Simulation summary

zinc-blende ZnSe (space group F-43m), Ge on Zn's site, charge 0, atom: Se with 3 Zn at 2.44 Å and 1 Ge at 2.67 Å, 2.7 Å from the defect | HSE06 ΔSCF on r2SCAN geometries (remark: such values missed their lab check, which had only other elements) | Se 3d BE shift vs. pristine crystal: -0.34 eV